Computed values

PET-OMAD-S (machine-learned potential) run on Pb2GeSe4 (Ama2) finished: volume = 27.2 Å³ per atom
DFT-HSE06 run on Zr4CoPt (I422), (100) surface, 6.5 Å film finished: near-Fermi-level density of states (DOS, window half-width ≈ 0.2 eV) = 0.846 states/eV per atom
r2SCAN+rVV10+SOC run on Ga5N2PAs2 (R3m), Si substituting for As (site 2 of 2), 1 in 8 (remark: doubtful) finished: ΔE_sub = 1.11 eV
DFT-HSE06 run on Zr2CrN3 (Immm, orthorhombic), (010) slab, 9.0 Å thick film (remark: doubtful: it includes the strain energy of another functional's geometry) finished: specific surface energy = 1.15 J m-2
PET-OMAD-S (machine-learned potential) run on Cs2VOF5 (I4mm, tetragonal) finished: min. optical phonon freq. at Γ (imag. as negative) = 56.77 cm-1
DFT-HSE06 run on Mn3Al10 (P63/mmc, hexagonal), substitutional silver on the manganese site (Ag_Mn), site fraction 1/6 finished: near-Fermi-level density of states (DOS, window half-width ≈ 0.4 eV) = 0.350 states/eV per atom, spin polarisation near the Fermi level = -4.28 %, cell spin magnetic moment = 15.72 μB, highest spin magnetic moment among all atomic sites = 3.574 μB
r2SCAN+SOC run on Au5CuBi (P4/mmm, tetragonal), substitutional germanium on the bismuth site (Ge_Bi), site fraction 1/4 finished: near-Fermi-level density of states (DOS, window half-width ≈ 0.4 eV) = 0.348 states/eV per atom
DFT-r2SCAN run on NaHgF3 (R3c, rhombohedral) (remark: doubtful) finished: orientationally averaged effective hole mass (harmonic average) = 2.797 m₀
MS-PBEl run on TiAu2Al (Fm-3m), (110) surface, 11.3 Å film finished: near-Fermi-level density of states (DOS, window half-width ≈ 0.2 eV) = 0.696 states/eV per atom
DFT (LDA) run on Y2RhSn (P21/m, monoclinic), (100) slab, 5.8 Å thick film finished: near-Fermi-level density of states (DOS, window half-width ≈ 0.2 eV) = 0.902 states/eV per atom
DFT-r2SCAN run on HfPo (Fm-3m, cubic), (001) slab, 5.9 Å thick film finished: work function Φ = 3.45 eV
DFT-HSE06 run on Ti5Sn (Cmmm, orthorhombic), (100) slab, 6.0 Å thick film finished: near-Fermi-level density of states (DOS, window half-width ≈ 0.2 eV) = 0.760 states/eV per atom
DFT-HSE06 run on Sr2UCoO6 (Fm-3m, cubic) (remark: doubtful) finished: computed VBM–CBM gap = 0.00 eV
DFT-r2SCAN run on LaPtGa3 (Fmm2, orthorhombic) finished: near-Fermi-level density of states (DOS, window half-width ≈ 0.4 eV) = 0.431 states/eV per atom
PET-OMat-S+D3(BJ) (machine-learned potential) run on ScSb3Se4S2 (Pm, monoclinic) finished: formation energy from the elements = -0.64 eV atom⁻¹
DFT (LDA) run on LiLuC2O6 (R-3, rhombohedral), substitutional lead on the lutetium site (Pb_Lu), site fraction 1/4 (remark: doubtful: the moment doesn't fit the electron count, so bands are partly filled on this k-mesh) finished: cell spin magnetic moment = 0.831 μB, highest spin magnetic moment among all atomic sites = 0.160 μB
DFT-HSE06 run on Ca4PdAg (P4/mmm, tetragonal), neutral vacancy on the palladium sublattice (V_Pd), 24-atom supercell, referenced to the pure elements (remark: doubtful: it includes the strain energy of another functional's geometry) finished: formation enthalpy = 2.12 eV
DFT-HSE06 run on La6PtZn5 (Cmmm, orthorhombic), (100) slab, 7.8 Å thick film (remark: doubtful: it includes the strain energy of another functional's geometry) finished: specific surface energy = 0.83 J m-2
DFT-r2SCAN run on PtV2Te6, sheet finished: near-Fermi-level density of states (DOS, window half-width ≈ 0.4 eV) = 0.466 states/eV per atom, spin polarisation near the Fermi level = 44.18 %, highest spin magnetic moment among all atomic sites = 1.711 μB
PET-OMat-S (machine-learned potential) run on SrCa3Pd4Ag4 (Pmm2, orthorhombic) finished: bulk modulus = 71 GPa
DFT-HSE06 run on LaY2Sc2, (101) film, about 12 Å thick (on the ordered crystal's own axes), with Lu for the outermost Sc finished: work function Φ = 2.98 eV
DFT-PBEsol run on LaZn2In (Pmma, orthorhombic) finished: near-Fermi-level density of states (DOS, window half-width ≈ 0.2 eV) = 0.388 states/eV per atom
DFT-HSE06 run on NbCo2Al3 (P4/mmm, tetragonal), (110) slab, 6.0 Å thick film finished: computed VBM–CBM gap = 0.00 eV
DFT-HSE06 run on Pt3Te8 (R-3, rhombohedral), (0001) slab, 7.2 Å thick film finished: work function Φ = 4.87 eV
HISS run on MnNi3 (P63/mmc, hexagonal), (0001) slab, 6.1 Å thick film finished: computed VBM–CBM gap = 0.00 eV [expt.: bulk MnNi3 (ordered fcc, Pm-3m): band gap 0 eV (metallic, no gap)]
r2SCAN+D3(BJ) run on ZrBr2Cl (Amm2, orthorhombic), neutral vacancy on the bromine sublattice (V_Br) (site 2 of 3), 32 atoms/cell finished: average nearest-neighbor outward relaxation at the defect site = 0.257 angstrom, max. displacement of host atoms = 0.259 angstrom
r2SCAN+D3(BJ)+SOC run on 2H-NbS2, substitutional iridium on the niobium site (Ir_Nb), site fraction 1/8 (remark: doubtful: it includes the strain energy of another functional's geometry) finished: ΔE_sub = 1.90 eV
HISS run on EuPdGe3 (I4mm, tetragonal) finished: computed VBM–CBM gap = 0.00 eV
DFT-r2SCAN run on Ti5Mo3N4 (Pmm2), neutral Ti interstitial, 24-atom cell, from the pure elements (remark: doubtful) finished: formation enthalpy = 4.56 eV
HISS run on Ti3Ni4 (R-3), Li substituting for Ti, 1 in 12 finished: near-Fermi-level density of states (DOS, window half-width ≈ 0.4 eV) = 0.492 states/eV per atom
DFT-HSE06 run on SrY2Ag2Al7 (C2/m, monoclinic), neutral vacancy on the silver sublattice (V_Ag), 36-atom supercell, referenced to the pure elements (remark: doubtful: it includes the strain energy of another functional's geometry) finished: formation enthalpy = 1.04 eV
DFT-r2SCAN run on Ga5AlN6 (Pm), neutral Ga vacancy (site 5 of 5), 24-atom cell finished: computed largest spacing between adjacent energy levels near the Fermi level = 0.668 eV, computed gap between the highest occupied and lowest unoccupied levels = 0.383 eV